compound	functional	remark	result
monolayer GeS/W(110)	r2SCAN+rVV10 with HSE06 band edges	the sheet didn't stay whole; this method failed a lab check: a barrier's change between two contacts, against spectra	electron barrier 1.02 eV; hole barrier 1.38 eV
film of hexagonal NdGa2(0001) on orthorhombic Sr2GeSe4(100)	r2SCAN+rVV10 with HSE06 band edges	this method failed a lab check: a barrier's change between two metals on one substrate; 4f levels left out	electron barrier 0.118 eV; hole barrier 2.51 eV
film of cubic Ag(111) on trigonal SrMg2Bi2(0001)	r2SCAN+rVV10 with HSE06 band edges	this method failed a lab check: a barrier's change between two metals on one substrate	electron barrier 0.453 eV
Rh(111) on tetragonal zirconia-structured HfO2(101)	r2SCAN+rVV10 with HSE06 band edges	-	electron barrier 2.95 eV